| formula | symmetry | system | method | result |
|---|---|---|---|---|
| orthorhombic bismuth tungstate (Bi2WO6) | Aea2 | - | r2SCAN | direction-averaged hole mass m_h (harmonic mean) 4.274 m_0 |
| triclinic C6H12N2PdS4 | P-1 | -3% biaxial strain in the (100) plane, other dimensions held | r2SCAN+rVV10 | direction-averaged hole mass m_h (harmonic mean) 2.245 m_0; strain energy 2.942 meV atom⁻¹; avg. in-plane stress (+ = tension) -1.645 GPa |
| C16H10CdN4O2 | P-1 | - | LDA | direction-averaged hole mass m_h (harmonic mean) 2.520 m_0 |
| IrAsS | Pmn21 | - | vdW-DF-C09 | direction-averaged hole mass m_h (harmonic mean) 0.445 m_0 |